First-principles data

Sn4InPd3La2 (P-4m2), neutral interstitial In (In_i), 30-atom simulation cell, with respect to the elemental phases
functional: r2SCAN meta-GGA
defect formation enthalpy ΔH_f: 3.50 eV

Pt3CaB (P-6m2), B-site C (CB), 1 of 6 replaced
functional: vdW-DF3-opt2
electronic density of states near the Fermi level (within about 0.4 eV): 0.258 states/eV per atom

Ni2PdIrSi2 (P4mm), Si-site Al (AlSi) (next to 1 Ir, 4 Ni and 4 Pd), 1 of 8 replaced
functional: HISS
electronic density of states near the Fermi level (within about 0.4 eV): 0.282 states/eV per atom

Ni4Co5 (I4/mmm), neutral Co vacancy (VCo) (next to 8 Co and 4 Ni), cell size N_atoms = 27
functional: PBEsol+DMFT
largest long-lived d-shell local moment in the paramagnetic state: 1.025 Bohr magnetons
largest instantaneous d-shell magnetic moment: 1.682 Bohr magnetons

Ga4IrCa (Pmma)
functional: PET-MAD-S 1.6 (machine-learned potential)
E_f: -0.55 eV per atom

Zn2Cu2PdTi2 (R-3m)
functional: r2SCAN meta-GGA
net magnetic moment μ: 0.16 μB/atom

ScInAlN3 (C2/c), (010) surface, 9.3 Å film
functional: HISS
ionization potential: 5.58 eV

(100) AlGaMn4 surface (Cmmm), t_film = 5.8 Å
functional: r2SCAN meta-GGA
workfunction: 4.38 eV